{"compound": "Sc7La8CaO24(0 2 1) surface", "space_group": "P-1", "method": "GGA-PBEsol", "E_surf [J/m2]": 1.06}
{"compound": "V5MgO10(1 0 -1) surface", "space_group": "P1", "method": "r2SCAN+U+rVV10", "remark": "may be polar", "E_surf [J/m2]": 1.10}
{"compound": "CoMnB3(1 5 1) surface", "space_group": "Cmcm", "method": "r²SCAN", "E_surf [J/m2]": 2.10}
{"compound": "PbPo", "space_group": "Fm-3m", "system": "atoms: as cut, against: InP", "method": "G₀W₀@r2SCAN", "calculated G₀W₀ quasiparticle band gap [eV]": 0.73}
{"compound": "Ba2As2O7", "space_group": "P-1", "method": "an estimate of Ce³⁺'s light (r2SCAN+U ΔSCF and a learned potential's force constants)", "estimated Ce³⁺ Stokes shift [eV]": 0.37, "est. emission FWHM per band (Ce³⁺ doublet, 300 K) [meV]": 245}
{"compound": "Ca2O2F2", "space_group": "C2/m", "method": "r²SCAN", "density [g cm⁻³]": 3.18, "ΔE vs. competing phases [meV/atom]": 5, "cohesive energy [eV per atom]": 5.13}
{"compound": "Al16PbBa7O32", "space_group": "P3", "method": "r2SCAN0, of the electrons alone, at long wavelengths", "refractive index (RI)": 1.660, "birefringence magnitude": 0.004}
{"compound": "K3MnCrO8", "space_group": "R3m", "method": "HSE", "calculated energy gap [eV]": 2.05}
{"compound": "T′-CuLa2O4(1 0 2) surface", "method": "r²SCAN", "remark": "may be polar", "E_surf [J/m2]": 0.99}
{"compound": "InZnAsSe", "space_group": "R3m", "system": "Co at an interstitial site (Co_i)", "method": "the study of a defect (r2SCAN+rVV10, against HSE06's band edges)", "formation energy of the defect with the Fermi level at mid-gap, under growth conditions that favour it [eV]": 1.81, "ΔEf of the interstitial (EF at mid-gap, μ of the pure element) [eV]": 1.81}
{"compound": "TiMg4N4", "space_group": "Cmcm", "method": "G₀W₀@r2SCAN", "calculated G₀W₀ quasiparticle band gap [eV]": 3.47}
{"compound": "Cu16Hg7OsSi8Te24S8", "space_group": "Cm", "method": "r2SCAN+rVV10", "average volume per atom [Å3/atom]": 24.9}
{"compound": "rock-salt MgSe", "space_group": "Fm-3m", "system": "neutral Se monovacancy (V_Se)", "method": "HSE", "vacancy-induced change in total magnetic moment [μ_B]": 0.00}
{"compound": "Sc2Cu2Ba4O9", "space_group": "Pmmm", "method": "r²SCAN", "B0 [GPa]": 105}
{"compound": "LaSb3O9(1 0 0) surface", "space_group": "Cmcm", "method": "r²SCAN", "E_surf [J/m2]": 1.18}
{"compound": "cubic antiperovskite Sr3AsN", "method": "r2SCAN+rVV10", "formation energy per atom [eV per atom]": -1.11}
{"compound": "NbSe3(2 0 -1) surface", "space_group": "P2_1/m", "method": "r2SCAN+rVV10", "E_surf [J/m2]": 0.30}
{"compound": "BeZnSi2P4", "space_group": "I-4", "system": "Cr on Be's site", "method": "the study of a defect in HSE06 (with r2SCAN's lattice and size correction)", "donor level below the CBM (HSE06) [eV]": 1.57, "EA − E_VBM of the defect (HSE06) [eV]": 1.59, "distance of the deepest charge transition level from the closer band edge, calculated with HSE06 [eV]": 0.39}
{"compound": "MgCdO2", "space_group": "R-3m", "method": "DD-r2SCANH with spin-orbit coupling", "calculated energy gap [eV]": 3.97}
{"compound": "MgGeBr4", "space_group": "R-3m", "method": "r2SCAN+rVV10", "formation energy per atom [eV per atom]": -1.12}
{"compound": "PbMg5Li3Sb3", "space_group": "R3m", "method": "r2SCAN+rVV10", "formation energy per atom [eV per atom]": -0.54}
{"compound": "Ga8Ba8O19(0 2 1) surface", "space_group": "C2/m", "method": "r²SCAN", "E_surf [J/m2]": 0.85}
{"compound": "C2H6O2Se", "space_group": "C2/c", "method": "r2SCAN+rVV10", "density [g cm⁻³]": 2.15, "ΔE vs. competing phases [meV/atom]": 220, "cohesive energy [eV per atom]": 3.85}
{"compound": "IrGe4", "space_group": "P3_121", "method": "r²SCAN", "B0 [GPa]": 123}